{"formula": "In3AlAs3Bi", "sg": "Amm2, no. 38", "xc": "PET-OMat-S (machine-learned potential)", "Hill-averaged shear modulus GH [GPa]": 21.56, "E_VRH [GPa]": 55.71, "Poisson's ratio (Voigt–Reuss–Hill average)": 0.292, "polycrystalline longitudinal elastic wave velocity vl [km/s]": 3.652, "speed of sound (shear waves, polycrystal) [km/s]": 1.981, "ΘD (elastic) [K]": 210.8}
{"formula": "TlVO3", "sg": "Pbcm", "xc": "DFT (r2SCAN)", "theoretical energy band gap [eV]": 3.12}
{"formula": "Ga5Al3P4As4", "sg": "R3m", "case": "+2% biaxial strain in the (10-10) plane, other dimensions held", "xc": "DFT-PBEsol", "theoretical energy band gap [eV]": 0.66}
{"formula": "calcium oxide CaO", "xc": "revPBE+D3(BJ)", "C44 [GPa]": 74.20, "expt.": "C44 80.6 GPa (cubic)"}
{"formula": "LiCuO2", "sg": "C2/m", "case": "at 10 GPa", "xc": "PET-OMAD-S+D3(BJ) (machine-learned potential)", "remark": "without LO-TO splitting", "highest optical phonon frequency at Γ [1/cm]": 665}
{"formula": "ZnMn2Se4", "sg": "Fd-3m", "xc": "DFT-PBEsol", "DOS near EF (about ±0.4 eV) [states/eV per atom]": 0.464, "degree of spin polarisation around EF [%]": 51.32, "maximum local spin moment [μ_B]": 3.658}
{"formula": "Ge2Sb2Te5", "sg": "Cm, no. 8", "xc": "SCAN", "theoretical energy band gap [eV]": 0.00, "expt.": "Ge2Sb2Te5 (amorphous): optical gap 0.7 eV (approximate)"}
{"formula": "Ta3Mo3Si2C4", "sg": "P3m1, no. 156", "xc": "PET-OMat-S (machine-learned potential)", "volume per atom [Å³/atom]": 12.4}